[r2SCAN+rVV10] a-Ge0.26Te0.31Se0.43 (remark: a learned potential made the glass): density = 4.660 g/cm³, Young's modulus = 16.728 GPa, mean coordination = 2.537, mean bond length = 2.490 Å, formation energy = -0.093 eV/atom
[r2SCAN+rVV10] a-Si0.65Al0.2Ca0.15O1.75 (remark: a learned potential made the glass): density = 2.455 g/cm³, Young's modulus = 68.480 GPa, mean coordination of the cations = 4.323, mean bond length = 1.814 Å, formation energy = -3.078 eV/atom
[r2SCAN+rVV10] a-Al0.39Ta0.31Ti0.3O1.96 (remark: a learned potential made the glass): density = 5.29 g/cm³
[r2SCAN with HSE06's shift] a-In0.66Ga0.22Si0.12O1.56 (remark: a learned potential made the glass): refractive index at 633 nm = 1.993